{"formula": "α-Al2O3", "sg": "R-3c", "case": "Mg on Al's site next to Zr on Al's site, charge +1, spin 1/2, about C1 symmetry, nucleus: O with 3 Al at 1.86 to 1.95 Å and 1 Mg at 2.10 Å, 2.71 Å from the atom with the most spin", "xc": "HSE", "isotropic hyperfine parameter a for ¹⁷O [MHz]": -2.87, "¹⁷O anisotropic HFCC A_aniso (A∥ = A_iso + 2A_aniso) [MHz]": -3.93, "CQ(¹⁷O) [MHz]": 2.92, "EFG asymmetry parameter η": 0.18, "atomic spin population (Voronoi partitioning) [electrons]": 0.020, "spin-up minus spin-down s occupation in the atom's PAW sphere [electrons]": 0.001}
{"formula": "monoclinic HfO2", "sg": "P21/c", "case": "F on O's site next to In on Hf's site, charge +1, spin 1/2, on the O site with 3 Hf at a mean 2.08 Å, about C1 symmetry, nucleus: O with 3 Hf at 2.04 to 2.19 Å, 2.77 Å from the atom with the most spin", "xc": "PBEsol on HSE06 geometries", "isotropic hyperfine parameter a for ¹⁷O [MHz]": -5.30, "¹⁷O anisotropic HFCC A_aniso (A∥ = A_iso + 2A_aniso) [MHz]": -11.2, "atomic spin population (Voronoi partitioning) [electrons]": 0.072}